With PET-OMat-S+D3(BJ) (machine-learned potential), we obtain for monoclinic Li₄Cl₃Br in No. 12 (-1.2% (010) biaxial strain) an energy relative to the unstrained structure of 1.169 meV atom⁻¹ and a mean in-plane stress σ∥ (positive = tensile) of -0.944 GPa. With GGA-PBE, we obtain for trigonal Zn₂SeTe in No. 156 (+0.75% (112̄0) biaxial strain) an energy relative to the unstrained structure of 0.713 meV atom⁻¹ and a mean in-plane stress σ∥ (positive = tensile) of 0.677 GPa. With PET-OMat-S (machine-learned potential), we obtain for orthorhombic LaPt₂GeSi in No. 25 (+3% (100) biaxial strain) an energy relative to the unstrained structure of 18.68 meV atom⁻¹ and a mean in-plane stress σ∥ (positive = tensile) of 5.055 GPa. Calculations on rhombohedral Al₂PSb in No. 160 (-1% (0001) biaxial strain) with r2SCAN+rVV10 yield an energy relative to the unstrained structure of 2.422 meV atom⁻¹ and a mean in-plane stress σ∥ (positive = tensile) of -1.574 GPa.